low-density a-InGaZnO4 (ρ = 4.75 g/cm³), O atom (bonded to 1 Ga and 3 Zn at 1.90 to 2.07 Å), quenched sample no. 6, free of defects
functional: LAK on r2SCAN geometries
remark: such values missed their lab check; a learned potential made the glass
C_Q(¹⁷O): -3.12 MHz